Within DFT (LDA), the Na$_4$ZnCdS$_4$ (001) surface (I222) (5.4 Å slab) (remark: doubtful: it includes the strain energy of another functional's geometry) is found to have a surface formation energy of 0.43 J/m2.